With DFT-PBEsol, we obtain for CrWN2 [P-3m1] a density of states within about 0.4 eV of the Fermi energy of 0.642 states/eV per atom.
Calculations on Fe substituting for Ti (site 1 of 4) in Hf2Ti4C3N3 [Cm] (25% Fe) with DFT (LDA) yield a density of states within about 0.4 eV of the Fermi energy of 0.382 states/eV per atom.
Calculations on monoclinic WMoS2Te2 [Pm] with PBE+D3(BJ) (remark: doubtful: the average over energy may be far from the value at the Fermi level itself, and can even change the other way) yield a density of states within about 0.4 eV of the Fermi energy of 0.314 states/eV per atom.
Calculations on hexagonal Nb2WMoS8 [P-6m2] with DFT (LDA) (remark: doubtful) yield a density of states within about 0.4 eV of the Fermi energy of 0.361 states/eV per atom.
With PW91, we obtain for trigonal ScInAlAs3 [P3m1] a density of states within about 0.4 eV of the Fermi energy of 0.278 states/eV per atom.
With DFT-r2SCAN, we obtain for a neutral Ti antisite on the Si site (site 4 of 4) in orthorhombic ordered Hf0.5Ti0.5Si2 [Amm2] (30 atoms/cell) a density of states within about 0.4 eV of the Fermi energy of 0.345 states/eV per atom.
Calculations on Ga substituting for Sn in Cu2NiSnSe4 [I-4] (1 in 4) with DFT-PBEsol yield a density of states within about 0.4 eV of the Fermi energy of 0.610 states/eV per atom.
Calculations on Ru at the Co position (site 6 of 10) in monoclinic FeCo5 [Cm] (dopant: Ru, 10%) with DFT-PBEsol yield a density of states within about 0.4 eV of the Fermi energy of 1.337 states/eV per atom, a spin polarization ratio near the Fermi energy of -9.21 %, a total spin magnetic moment of the cell of 17.19 μ_B and a maximum local spin moment of 2.301 μ_B.